At the RPBE on rescaled r²SCAN geometries level, an additional C atom in a-W$_{36}$Si$_{14}$N$_{50}$ (single cell, highest saddle of the easiest percolating path, neighbours N 1.29, W 2.18, W 2.28 Å, no ZPE) (remark: not checked against measurements; the glass itself settled at a site, which makes this unsure; the glass itself settled at a saddle, which makes this unsure; a most stable site has a host atom moved to another place, and a lower one may have been missed; for H in metallic glasses such barriers are mostly above the measured ones; a learned potential made the glass) shows an energy barrier to diffusion E$_{diff}$ of 2.81 eV.
At the PBEsol on rescaled r²SCAN geometries level, an additional F atom in a-Ta$_{75}$Si$_{25}$ (in one cell, at the highest saddle of the easiest endless path, with nearby atoms Ta 2.14, Ta 2.17, Ta 2.29, Ta 2.31 Å away, without zero-point energy) (remark: not checked against measurements; a most stable site has a host atom moved to another place, and a lower one may have been missed; for H in metallic glasses such barriers are mostly above the measured ones; a learned potential made the glass) shows an energy barrier to diffusion E$_{diff}$ of 1.47 eV.
At the PBEsol on rescaled r²SCAN geometries level, an additional C atom in a-Ti$_{35}$Al$_{15}$N$_{50}$ (one cell, rate-limiting saddle of the minimum-barrier percolation path, N at 1.81 Å, Ti at 2.00, 2.02, 2.06, 2.19 and 2.24 Å, without ZPE correction) (remark: not checked against measurements; a site's energy may be too low, if the glass itself settled; a most stable site has a host atom moved to another place, and a lower one may have been missed; an unconverged hop may be higher; for H in metallic glasses such barriers are mostly above the measured ones; a learned potential made the glass) shows an energy barrier to diffusion E$_{diff}$ of 3.43 eV.
At the PBEsol on rescaled r²SCAN geometries level, an additional Cl atom in a-Ta$_{50}$Si$_{20}$N$_{30}$ (in one cell, at the highest saddle of the easiest endless path, with nearby atoms Ta 2.24, Si 2.40, Ta 2.41, N 2.51, Ta 2.54 Å away, without zero-point energy) (remark: not checked against measurements; the glass itself settled at a site, which makes this unsure; for H in metallic glasses such barriers are mostly above the measured ones; a learned potential made the glass) shows an energy barrier to diffusion E$_{diff}$ of 4.31 eV.
At the PBEsol on rescaled r²SCAN geometries level, an additional B atom in a-Ta$_{2}$N (one cell, rate-limiting saddle of the minimum-barrier percolation path, N at 2.13 Å, Ta at 2.15, 2.19, 2.26, 2.31 and 2.63 Å, without ZPE correction) (remark: not checked against measurements; a site's energy may be too low, if the glass itself settled; a most stable site has a host atom moved to another place, and a lower one may have been missed; for H in metallic glasses such barriers are mostly above the measured ones; a learned potential made the glass) shows an energy barrier to diffusion E$_{diff}$ of 3.73 eV.
According to RPBE on rescaled r²SCAN geometries, an additional Br atom in a-Ta$_{2}$N (average over simulation cells, zero-point energy not included) (remark: not checked against measurements; a cell of the glass isn't fully settled; the settled glass's own saddles weren't calculated, which makes the barrier unsure; a most stable site has a host atom moved to another place, and a lower one may have been missed; an unconverged hop may be higher; a site's energy may be too low, if the glass itself settled; for H in metallic glasses such barriers are mostly above the measured ones; a learned potential made the glass) has an energy barrier to diffusion E$_{diff}$ of 3.91 eV.
According to r2SCAN, an additional B atom in a-Ti$_{42}$Si$_{8}$N$_{50}$ (in one cell, at the highest saddle of the easiest endless path, with nearby atoms N 1.50, N 1.52, Ti 2.13, Ti 2.13, Ti 2.27, Ti 2.34, Ti 2.47, Ti 2.65 Å away, without zero-point energy) (remark: not checked against measurements; a most stable site has a host atom moved to another place, and a lower one may have been missed; for H in metallic glasses such barriers are mostly above the measured ones; a learned potential made the glass) has an energy barrier to diffusion E$_{diff}$ of 3.23 eV.
At the PBEsol on rescaled r²SCAN geometries level, an extra He atom in amorphous WSi2 (in one cell, at the highest saddle of the easiest endless path, with nearby atoms W 2.05, Si 2.21, Si 2.36 Å away, without zero-point energy) (remark: not checked against measurements; a most stable site has a host atom moved to another place, and a lower one may have been missed; for H in metallic glasses such barriers are mostly above the measured ones; a learned potential made the glass) shows an energy barrier to diffusion E$_{diff}$ of 2.48 eV.
At the PBEsol on rescaled r²SCAN geometries level, an additional S atom in a-W$_{2}$N (average over simulation cells, zero-point energy not included) (remark: not checked against measurements; a site's energy may be too low, if the glass itself settled; the glass itself settled at a saddle, which makes this unsure; a cell of the glass isn't fully settled; the settled glass's own saddles weren't calculated, which makes the barrier unsure; a most stable site has a host atom moved to another place, and a lower one may have been missed; an unconverged hop may be higher; leaves out a cell with no converged saddle; for H in metallic glasses such barriers are mostly above the measured ones; a learned potential made the glass) shows an energy barrier to diffusion E$_{diff}$ of 3.65 eV.
At the PBEsol on rescaled r²SCAN geometries level, an additional O atom in a-Ir$_{45}$Ta$_{55}$ (in one cell, at the highest saddle of the easiest endless path, with nearby atoms Ta 1.96, Ta 2.00, Ta 2.01, Ir 2.19 Å away, without zero-point energy) (remark: not checked against measurements; the glass itself settled at a site, which makes this unsure; a most stable site has a host atom moved to another place, and a lower one may have been missed; for H in metallic glasses such barriers are mostly above the measured ones; a learned potential made the glass) shows an energy barrier to diffusion E$_{diff}$ of 2.59 eV.
At the r2SCAN level, an extra B atom in amorphous WSi2 (in one cell, at the highest saddle of the easiest endless path, with nearby atoms Si 1.96, Si 2.03, W 2.16, W 2.28, W 2.50 Å away, without zero-point energy) (remark: not checked against measurements; the glass itself settled at a site, which makes this unsure; for H in metallic glasses such barriers are mostly above the measured ones; a learned potential made the glass) shows an energy barrier to diffusion E$_{diff}$ of 1.70 eV.
At the r2SCAN level, an extra S atom in amorphous Ti42Si8N50 (in one cell, at the highest saddle of the easiest endless path, with nearby atoms N 2.07, Si 2.14, Ti 2.29, Ti 2.55 Å away, without zero-point energy) (remark: not checked against measurements; a cell of the glass isn't fully settled; the settled glass's own saddles weren't calculated, which makes the barrier unsure; a most stable site has a host atom moved to another place, and a lower one may have been missed; for H in metallic glasses such barriers are mostly above the measured ones; a learned potential made the glass) shows an energy barrier to diffusion E$_{diff}$ of 3.20 eV.
According to PBEsol on rescaled r²SCAN geometries, an additional C atom in a-WN (one cell, rate-limiting saddle of the minimum-barrier percolation path, N at 1.81 Å, W at 2.02, 2.06, 2.08, 2.14 and 2.28 Å, without ZPE correction) (remark: not checked against measurements; a most stable site has a host atom moved to another place, and a lower one may have been missed; an unconverged hop may be higher; for H in metallic glasses such barriers are mostly above the measured ones; a learned potential made the glass) has an energy barrier to diffusion E$_{diff}$ of 3.22 eV.
At the r2SCAN level, an additional O atom in a-Ti$_{35}$Si$_{22}$N$_{43}$ (single cell, highest saddle of the easiest percolating path, neighbours Si 1.70, Ti 1.98, Ti 2.09 Å, no ZPE) (remark: not checked against measurements; a site's energy may be too low, if the glass itself settled; a cell of the glass isn't fully settled; the settled glass's own saddles weren't calculated, which makes the barrier unsure; a most stable site has a host atom moved to another place, and a lower one may have been missed; for H in metallic glasses such barriers are mostly above the measured ones; a learned potential made the glass) shows an energy barrier to diffusion E$_{diff}$ of 2.53 eV.
At the r2SCAN level, an additional N atom in a-Ta$_{75}$Si$_{25}$ (one cell, rate-limiting saddle of the minimum-barrier percolation path, Si at 1.82 Å, Ta at 2.12, 2.14, 2.36, 2.44 and 2.65 Å, without ZPE correction) (remark: not checked against measurements; the glass itself settled at a site, which makes this unsure; a most stable site has a host atom moved to another place, and a lower one may have been missed; for H in metallic glasses such barriers are mostly above the measured ones; a learned potential made the glass) shows an energy barrier to diffusion E$_{diff}$ of 2.67 eV.
According to r2SCAN, an additional Br atom in a-Ti$_{35}$Si$_{22}$N$_{43}$ (average over simulation cells, zero-point energy not included) (remark: not checked against measurements; a site's energy may be too low, if the glass itself settled; a saddle's energy may be too low, if the glass itself settled; a most stable site has a host atom moved to another place, and a lower one may have been missed; leaves out a cell with no converged saddle; for H in metallic glasses such barriers are mostly above the measured ones; a learned potential made the glass) has an energy barrier to diffusion E$_{diff}$ of 4.88 eV.
According to RPBE on rescaled r²SCAN geometries, an additional N atom in a-Ti$_{37}$Al$_{27}$C$_{36}$ (in one cell, at the highest saddle of the easiest endless path, with nearby atoms Al 1.81, Al 1.85, Al 1.93, Ti 2.41 Å away, without zero-point energy) (remark: not checked against measurements; a most stable site has a host atom moved to another place, and a lower one may have been missed; for H in metallic glasses such barriers are mostly above the measured ones; a learned potential made the glass) has an energy barrier to diffusion E$_{diff}$ of 1.47 eV.
At the r2SCAN level, an additional C atom in a-Ta$_{4}$N$_{5}$ (one model cell, saddle point controlling the easiest unbounded migration path, neighbouring N (1.50 Å) and Ta (2.02, 2.06, 2.37 Å), no ZPE) (remark: not checked against measurements; a most stable site has a host atom moved to another place, and a lower one may have been missed; an unconverged hop may be higher; for H in metallic glasses such barriers are mostly above the measured ones; a learned potential made the glass) shows an energy barrier to diffusion E$_{diff}$ of 4.15 eV.